HSE06 at r²SCAN's lattice predicts that Al on Hf's site next to Si on Hf's site in monoclinic HfO2 [P21/c] (charge -1, C1 symmetry) has a mean separation of the defect's silicon atom from 4 neighbouring oxygen atoms of 1.656 Å.